DFT results

Q: What does r2SCAN+rVV10 give for substitutional P on the Al site in cubic AlSb?
A: The closest phosphorus–antimony distance, charge state -1 is 2.60 Å and the off-center distance of the P dopant, charge state -1 is 1.40 Å.